First-principles data

| formula | system | theory | remark | result |
|---|---|---|---|---|
| α-quartz SiO<sub>2</sub>(0001) with a silanol number of 9.7 OH/nm² (all geminal) | etch step (*O)2SiF2 + HCl(g) + H2O(g) → (*O)SiClF2 + *OH + H2O(g) (HCl breaking the Si-O back bond, with H2O as the proton's relay), supercell cross-section 1.44 nm² | HSE06-D3(BJ)//r2SCAN+rVV10 with a ωB97M-V cluster correction | not checked against measurements | energy of reaction for infinitely separated reactants and products 0.69 eV; final-state energy relative to the separated reactants (products still adsorbed) 0.12 eV |
| reaction cyclo[C(CCH)CHCHCHCHCH]* → cyclo[C(CCH)CCHCHCHCH]* + H* on Mo(110) precovered with 10.7 O per nm² | cell cross-section 1.12 nm^2 | rev-vdW-DF2 | not checked against measurements; the layer rearranges into a higher form than its reference, and a lower one may exist; the layer rearranges into a lower form than its reference; the layer has a lower arrangement that the search missed | energy change of the surface reaction, each species adsorbed on its own 0.32 eV |
| reaction CH<sub>2</sub>CHCHCO* + O* → CHCHCHCO* + OH* on the Rh(211) surface | - | rev-vdW-DF2 | not checked against measurements | energy change of the surface reaction, each species adsorbed on its own -0.22 eV |
| CH<sub>3</sub>C(C)CCH<sub>2</sub>* → CH<sub>3</sub>C(C)CCH* + H* on Ru(0001) | - | RPBE//rev-vdW-DF2 | not checked against measurements | energy change of the surface reaction, each species adsorbed on its own -0.26 eV |